Formula & System & Theory & Remark & Result \\
\hline
bilayer of MoSiGeN4 (N-Si-N-Mo-N-Ge-N from the bottom) in AbBcBbA BcCaCcB stacking & sites lettered from the bottom, anions in capitals & r²SCAN+rVV10 & - & interlayer spacing between the facing atomic planes 2.939 Å; interlayer shear mode of rigid layers 17.0 cm-1; interlayer breathing mode of rigid layers 31.2 cm-1 \\
stack of two identically oriented MoSi$_{2}$N$_{4}$ monolayers in the AbBcBbA BcCaCcB arrangement & under a vertical pressure of 4 GPa, sites lettered from the bottom, anions in capitals & r²SCAN+rVV10 & not checked against measurements & interlayer spacing between the facing atomic planes 2.737 Å; electrostatic potential step (vacuum above minus below) 239.3 mV; interlayer shear mode of rigid layers 26.3 cm-1; interlayer breathing mode of rigid layers 51.8 cm-1; mean electrostatic potential at the upper layer's atoms minus the lower's 233.5 mV; electron transfer from the lower layer to the upper -5.41 ×10¹² cm⁻² \\
a parallel bilayer of GaSe in AbbA BccB stacking & at -2% biaxial strain, sites lettered from the bottom, anions in capitals & r²SCAN+rVV10 & not checked against measurements & interlayer spacing between the facing atomic planes 3.342 Å; electrostatic potential step (vacuum above minus below) -17.4 mV; interlayer shear mode of rigid layers 12.4 cm-1; interlayer breathing mode of rigid layers 24.0 cm-1; mean electrostatic potential at the upper layer's atoms minus the lower's -17.7 mV; electron transfer from the lower layer to the upper 0.59 ×10¹² cm⁻² \\
bilayer of boron phosphide on WSSe (S-W-Se from the bottom) in AbA Ba stacking & sites lettered from the bottom, anions in capitals, strained to a common lattice & optB86b-vdW & not checked against measurements; sensitive to the choice of valence shells & interlayer spacing between the facing atomic planes 3.546 Å \\
AbbA BaaB-stacked GaSe-type In$_{2}$SSe bilayer, upper layer Se-In-In-S and lower layer S-In-In-Se from the bottom & sites lettered from the bottom, anions in capitals & optB86b-vdW & not checked against measurements; sensitive to the choice of valence shells & interlayer spacing between the facing atomic planes 3.092 Å \\
bilayer of GaSe-type Ga2SSe (Se-Ga-Ga-S from the bottom) on ZrS2 in AbC AbbA stacking & sites lettered from the bottom, anions in capitals, strained to a common lattice & optB86b-vdW & not checked against measurements; sensitive to the choice of valence shells & interlayer spacing between the facing atomic planes 3.039 Å \\
GaS monolayer on a polar CuBiP$_{2}$S$_{6}$ monolayer & √3×√3 on 1×1 cells, rotated by 30°, the polar layer strained to fit, the polar layer's dipole away from GaS, which lies on its side without the Cu & rev-vdW-DF2 & not checked against measurements & interlayer spacing between the facing atomic planes 3.120 Å; electrostatic potential step (vacuum above minus below) -0.281 V \\
bilayer of α-In2Se3-type In2Te3 (fourfold side up) on α-In2Se3-type In2Te3 (fourfold side down) in AbBcA AcBbA stacking & sites lettered from the bottom, anions in capitals & rev-vdW-DF2 & not checked against measurements; a layer's own planes slip at some shifts, so it may keep its form only by symmetry; sensitive to the choice of valence shells & interlayer spacing between the facing atomic planes 4.076 Å \\
a bilayer of PtSSe (Se-Pt-S from the bottom) on GaS in AbbA BaC stacking & sites lettered from the bottom, anions in capitals, strained to a common lattice & optB86b-vdW & not checked against measurements; sensitive to the choice of valence shells & interlayer spacing between the facing atomic planes 3.160 Å \\